Computed values

DFT (LDA) predicts that monoclinic ordered Mg0.25Zn0.75O [Cm] (ordered P3m1 structure) has an average volume per atom of 11 A^3/atom.
SevenNet-0 (machine-learned potential) gives rhombohedral CoNi4Si10 [R-3m] (under uniaxial strain of +1.5% in the [0001] direction) an average volume per atom of 13 A^3/atom.
DFT (PBEsol) predicts that a free-standing 2D crystal of W2MoS6 (biaxially strained in plane by -0.5%) has a conduction band minimum below the vacuum level of 3.9 eV.
DFT (r2SCAN) predicts that TaNbAs2 [Imm2] has a longest Nb–neighbour distance in the first coordination sphere of 2.625 Å.